revPBE gives K$_2$Mn(SO$_4$)$_2$·2H$_2$O (P$\bar{1}$) (remark: it relaxed far from the starting structure; in its own antiferromagnetic order) a magnetic moment of 0.00 μB per atom. r²SCAN gives Bi4 Ce3 Pd3 (I$\bar{4}$3d) a magnetic moment of 0.09 μB per atom. vdW-DF3-opt2 predicts that rock-salt CoO (Fm-3m) (remark: in its own antiferromagnetic order) has a magnetic moment of 0.00 μB per atom. r2SCAN+D3 predicts that Eu1 O4 W1 (I4$_1$/a) (remark: D3 may have made this false) has a magnetic moment of 1.17 μB per atom. BLYP gives Cs-I a magnetic moment of 0.00 μB per atom. r2SCAN+D3 predicts that PdCrO2 (R-3m) (remark: in its own antiferromagnetic order) has a magnetic moment of 0.00 μB per atom. MS2 gives Fe2P-type Pd$_2$Ge a magnetic moment of 0.00 μB per atom. PBE0 gives Li2EuGeS4 (I-42m) (remark: in its own antiferromagnetic order) a magnetic moment of 0.00 μB per atom. revPBE+D3 predicts that O13 V6 (C2/m) has a magnetic moment of 0.21 μB per atom. vdW-DF2 gives TlCr5Se8 (C2/m) a magnetic moment of 1.07 μB per atom. Measurements on Rh2MnSn (Fm-3m) find a saturation moment per atom of 0.775 μB (Heusler, 5 K). HSE06+D3 predicts that Heusler Rh2MnSn (Fm-3m) has a magnetic moment of 1.28 μB per atom. vdW-DF-cx predicts that gaspéite (NiCO$_3$) (remark: in its own antiferromagnetic order) has a magnetic moment of 0.00 μB per atom. r2SCAN0 gives spinel CuRh$_2$S$_4$ (Fd$\bar{3}$m) a magnetic moment of 0.00 μB per atom. optB86b-vdW gives C15 ZrCr$_2$ (Fd$\bar{3}$m) a magnetic moment of 0.00 μB per atom. rev-vdW-DF2 predicts that C15 TaV$_2$ (Fd$\bar{3}$m) has a magnetic moment of 0.00 μB per atom. r²SCAN gives A15 Ti$_3$Ir (Pm$\bar{3}$n) a magnetic moment of 0.09 μB per atom.